First-principles data

Task: estimate the MACE-MPA-0 (machine-learned potential) result for hexagonal Ir<sub>3</sub>Co<sub>3</sub>Al<sub>2</sub> [P-6m2, No. 187].
Answer: bulk modulus 215 GPa

Q: What does r²SCAN give for rhombohedral lithium niobate [R3c, No. 161]?
A: The bulk modulus is 117 GPa.
When LiNbO3 (R3c) is measured, the bulk modulus is 112 GPa.

Q: What does MACE-MPA-0 (machine-learned potential) give for trigonal Ti<sub>2</sub>CrMo<sub>3</sub>N<sub>6</sub> [P-31m, No. 162]?
A: The bulk modulus is 372 GPa.

Q: What does SevenNet-0 (machine-learned potential) give for RbAlO2 [Pna21]?
A: The bulk modulus is 58 GPa.

Task: estimate the Stillinger-Weber (force field) result for monoclinic ordered Hg<sub>0.6</sub>Zn<sub>0.2</sub>Cd<sub>0.2</sub>Se<sub>0.2</sub>Te<sub>0.8</sub> [Cm, No. 8].
Answer: bulk modulus 46 GPa

Task: estimate the GGA-PBEsol result for monoclinic ordered Sn<sub>0.5</sub>GeSi<sub>1.5</sub>N<sub>4</sub> [Pm, No. 6].
Answer: bulk modulus 172 GPa

Task: estimate the GFN1-xTB (tight binding) result for triclinic Ga<sub>10</sub>AlSbP<sub>12</sub> [P1, No. 1].
Answer: bulk modulus 63 GPa

Q: What does GGA-PBE give for ScBS2O [Cc]?
A: The bulk modulus is 84 GPa.

Task: estimate the PET-OMAD-S (machine-learned potential) result for monoclinic Pb<sub>9</sub>Cd<sub>3</sub>SeS<sub>5</sub>Te<sub>6</sub> [Cm, No. 8].
Answer: bulk modulus 49 GPa

Q: What does r²SCAN give for triclinic Al<sub>2</sub>Ga<sub>4</sub>P<sub>3</sub>As<sub>3</sub> [P1, No. 1]?
A: The bulk modulus is 81 GPa.

Task: estimate the PET-OMat-S (machine-learned potential) result for monoclinic In<sub>3</sub>Ga<sub>3</sub>As<sub>4</sub>PSb [Pm, No. 6].
Answer: bulk modulus 52 GPa

Task: estimate the MACE-MPA-0 (machine-learned potential) result for tetragonal ordered ZrSn<sub>0.5</sub>Ge<sub>0.5</sub>O<sub>4</sub> [I-42m, No. 121].
Answer: bulk modulus 205 GPa

Task: estimate the GGA-PBEsol result for monoclinic LaScBr<sub>4</sub>Cl<sub>2</sub> [Pm, No. 6].
Answer: bulk modulus 13 GPa

Q: What does PBEsol+D3 give for CuAu-type In<sub>0.5</sub>Ga<sub>0.5</sub>P?
A: The bulk modulus is 79 GPa.

Q: What does GFN1-xTB (tight binding) give for In6P3SbAs2 [P31m]?
A: The bulk modulus is 59 GPa.

Task: estimate the MACE-MPA-0+D3(BJ) (machine-learned potential) result for Al2InGa9Se3S9 [P31m].
Answer: bulk modulus 37 GPa